clean Ta(110), ordered monolayer of the phosphonic acid C4H11O3P (R-PO(OH)2 → RPO3H* + ½ H2, R = butyl), 3.72 molecules per nm², 2 per cell; r2SCAN+rVV10 on rev-vdW-DF2 geometries (remark: not checked against measurements); reaction energy per molecule (from the uncoated surface and the gas, negative if favourable): -3.50 eV; work function of the uncoated surface: 5.00 eV
bare (001) surface of the monoclinic polymorph of WO₃, ordered monolayer of the amine C4H11N (R-NH2 → RNH2*, R = butyl), 3.69 molecules per nm², 2 per cell; optB88-vdW on rev-vdW-DF2 geometries (remark: not checked against measurements); reaction energy per molecule (from the uncoated surface and the gas, negative if favourable): -2.01 eV
clean W(110), ordered monolayer of the carboxylic acid C3H6O2 (R-COOH → RCOO* + ½ H2, R = ethyl), 4.72 molecules per nm², 1 per cell; BEEF-vdW on rev-vdW-DF2 geometries (remark: not checked against measurements); reaction energy per molecule (from the uncoated surface and the gas, negative if favourable): -1.99 eV; work function of the uncoated surface: 5.07 eV
clean Cu(111), ordered monolayer of the sulfonic acid C10H5F17O3S (R-SO3H → RSO3* + ½ H2, R = 1H,1H,2H,2H-perfluorodecyl), 3.64 molecules per nm², 2 per cell; optB88-vdW on rev-vdW-DF2 geometries (remark: not checked against measurements); reaction energy per molecule (from the uncoated surface and the gas, negative if favourable): -2.35 eV
clean Cu₂O(111) surface, ordered monolayer of the phosphonic acid C2H7O3P (R-PO(OH)2 → RPO3H* + H*, R = ethyl, H* on a surface anion), 4.84 molecules per nm², 3 per cell; r2SCAN+rVV10 on rev-vdW-DF2 geometries (remark: not checked against measurements; a non-stoichiometric surface may be more stable; not every molecule is bonded to the surface; protons moved, so the layer isn't quite the equation's product; includes a rearrangement of the surface); reaction energy per molecule (from the uncoated surface and the gas, negative if favourable): -2.27 eV
pristine (0001) face of the α polymorph of Al₂O₃, ordered monolayer of the carboxylic acid C13H26O2 (R-COOH → RCOO* + H*, R = dodecyl, H* on a surface anion), 5.11 molecules per nm², 1 per cell; r2SCAN+rVV10 on rev-vdW-DF2 geometries (remark: not checked against measurements); reaction energy per molecule (from the uncoated surface and the gas, negative if favourable): -3.18 eV
clean GaN(10-10) surface, ordered monolayer of the thiol C12H26S (R-SH → RS* + H*, R = dodecyl, H* on a surface anion), 2.43 molecules per nm², 2 per cell; optB88-vdW on rev-vdW-DF2 geometries (remark: not checked against measurements); reaction energy per molecule (from the uncoated surface and the gas, negative if favourable): -4.02 eV
bare monoclinic ZrO2(-111), ordered monolayer of the alcohol C12H26O (R-OH → RO* + H*, R = dodecyl, H* on a surface anion), 2.25 molecules per nm², 1 per cell; r2SCAN+rVV10 on rev-vdW-DF2 geometries (remark: not checked against measurements); reaction energy per molecule (from the uncoated surface and the gas, negative if favourable): -2.48 eV
clean TiN(100) surface, ordered monolayer of the phosphonic acid C11H25O3P (R-PO(OH)2 → RPO3H* + ½ H2, R = undecyl), 4.48 molecules per nm², 2 per cell; rev-vdW-DF2 (remark: not checked against measurements); reaction energy per molecule (from the uncoated surface and the gas, negative if favourable): -3.92 eV; reaction energy per area (from the uncoated surface and the gas, negative if favourable): -17.6 eV/nm²; work function of the uncoated surface: 3.19 eV
bare monoclinic HfO2(-111), ordered monolayer of the thiol C12H10S (R-SH → RS* + H*, R = biphenyl-4-yl, H* on a surface anion), 4.58 molecules per nm², 2 per cell; optB88-vdW on rev-vdW-DF2 geometries (remark: not checked against measurements; protons moved, so the layer isn't quite the equation's product); reaction energy per molecule (from the uncoated surface and the gas, negative if favourable): -1.89 eV
clean (101) facet of anatase-phase TiO₂, ordered monolayer of the amine C4H11N (R-NH2 → RNH2*, R = butyl), 5.17 molecules per nm², 2 per cell; rev-vdW-DF2 (remark: not checked against measurements); reaction energy per molecule (from the uncoated surface and the gas, negative if favourable): -1.36 eV; reaction energy per area (from the uncoated surface and the gas, negative if favourable): -7.1 eV/nm²
bare Co(0001), ordered monolayer of the thiol C11H24S (R-SH → RS* + ½ H2, R = undecyl), 5.44 molecules per nm², 2 per cell; r2SCAN+rVV10 on rev-vdW-DF2 geometries (remark: not checked against measurements); reaction energy per molecule (from the uncoated surface and the gas, negative if favourable): -2.62 eV; work function of the uncoated surface: 5.12 eV
clean Mo(110), ordered monolayer of the sulfonic acid C4H10O3S (R-SO3H → RSO3* + ½ H2, R = butyl), 4.77 molecules per nm², 1 per cell; rev-vdW-DF2 (remark: not checked against measurements); reaction energy per molecule (from the uncoated surface and the gas, negative if favourable): -2.76 eV; reaction energy per area (from the uncoated surface and the gas, negative if favourable): -13.2 eV/nm²; work function of the uncoated surface: 4.83 eV
clean Ru(0001), ordered monolayer of the carboxylic acid C12H24O3 (R-COOH → RCOO* + ½ H2, R = 11-hydroxyundecyl), 3.97 molecules per nm², 1 per cell; rev-vdW-DF2 (remark: not checked against measurements); reaction energy per molecule (from the uncoated surface and the gas, negative if favourable): -2.20 eV; reaction energy per area (from the uncoated surface and the gas, negative if favourable): -8.7 eV/nm²; work function of the uncoated surface: 5.34 eV
Si(111):H (1 H per topmost Si), ordered monolayer of the alkyne C6H10 (Si-H* + R-C≡CH → Si-CH=CHR*, R = butyl), 5.21 molecules per nm², 2 per cell; optB88-vdW on rev-vdW-DF2 geometries (remark: not checked against measurements); reaction energy per molecule (from the uncoated surface and the gas, negative if favourable): -2.19 eV
bare Au(111), ordered monolayer of the alkyne C20H38 (R-C≡CH → RCC* + ½ H2, R = octadecyl), 4.58 molecules per nm², 1 per cell; rev-vdW-DF2 (remark: not checked against measurements; without the herringbone reconstruction); reaction energy per molecule (from the uncoated surface and the gas, negative if favourable): -1.29 eV; reaction energy per area (from the uncoated surface and the gas, negative if favourable): -5.9 eV/nm²; work function of the uncoated surface: 5.44 eV